Simulation summary

* CaLaPt2Zn2 [P-3m1]: r2SCAN elastic constant C44 21.87 GPa, Poisson's ratio νH in the Hill approximation 0.405, polycrystalline P-wave velocity 3.214 km s⁻¹, vt (polycrystal) 1.282 km s⁻¹, elastic Debye temperature θD 155.7 K
* cubic ordered Rb0.5K0.5Cl [Fm-3m]: PBEsol elastic constant C44 6.81 GPa, Poisson's ratio νH in the Hill approximation 0.281, polycrystalline P-wave velocity 3.474 km s⁻¹, vt (polycrystal) 1.917 km s⁻¹, elastic Debye temperature θD 209.8 K; vs experimental value: Rb0.5K0.5Cl (alloy, rock salt, Fm-3m): Poisson's ratio = 0.288 (300 K, Hill average from single-crystal constants, resonance), longitudinal speed of sound = 3.393 km/s (300 K, Hill average from single-crystal constants, resonance), transverse speed of sound = 1.851 km/s (300 K, Hill average from single-crystal constants, resonance), Debye temperature = 191 K (300 K, from elastic constants, Hill average from single-crystal constants, resonance)
* SrCuPF [P4/nmm]: PET-MAD-S 1.6 (machine-learned potential) elastic constant C44 41.08 GPa, Poisson's ratio νH in the Hill approximation 0.304, polycrystalline P-wave velocity 4.958 km s⁻¹, vt (polycrystal) 2.633 km s⁻¹, elastic Debye temperature θD 339.7 K
* cubic AlCuNiTa [F-43m]: LDA elastic constant C44 94.76 GPa, Poisson's ratio νH in the Hill approximation 0.367, polycrystalline P-wave velocity 5.210 km s⁻¹, vt (polycrystal) 2.390 km s⁻¹, elastic Debye temperature θD 340.8 K
* trigonal ordered CGe3.5Si1.5 [P3m1]: PET-OMat-S (machine-learned potential) elastic constant C44 46.24 GPa, Poisson's ratio νH in the Hill approximation 0.240, calculated Vickers hardness (empirical relation) 7.452 GPa, polycrystalline P-wave velocity 5.635 km s⁻¹, vt (polycrystal) 3.294 km s⁻¹, elastic Debye temperature θD 409.3 K
* rhombohedral ordered Ge0.5Si3.5C [R3m]: PET-MAD-S 1.6 (machine-learned potential) elastic constant C44 64.89 GPa, Poisson's ratio νH in the Hill approximation 0.240, calculated Vickers hardness (empirical relation) 10.32 GPa, polycrystalline P-wave velocity 8.180 km s⁻¹, vt (polycrystal) 4.782 km s⁻¹, elastic Debye temperature θD 622.8 K
* rhombohedral PtRh3La2 [R-3m]: MACE-MPA-0 (machine-learned potential) elastic constant C44 30.24 GPa, Poisson's ratio νH in the Hill approximation 0.375, polycrystalline P-wave velocity 4.051 km s⁻¹, vt (polycrystal) 1.810 km s⁻¹, elastic Debye temperature θD 226.1 K
* rhombohedral WNb3Ta2 [R-3m]: PET-OMat-S (machine-learned potential) elastic constant C44 64.47 GPa, Poisson's ratio νH in the Hill approximation 0.372, polycrystalline P-wave velocity 4.733 km s⁻¹, vt (polycrystal) 2.139 km s⁻¹, elastic Debye temperature θD 271.0 K